r²SCAN predicts that L12 Pd3Au has a mixing energy relative to Au and Pd in the Fm-3m structure of -62.20 meV per atom.